First-principles data

Formula & Symmetry & Case & Method & Formation energy [eV/atom] \\
\hline
C$_{2}$Hf$_{2}$SSeZr$_{2}$ & P$\bar{6}$m2 & (1+1) SL & r2SCAN meta-GGA & -1.47 \\
NNi$_{8}$ & Fm$\bar{3}$m & - & SevenNet-l3i5 (machine-learned potential) & 0.04 \\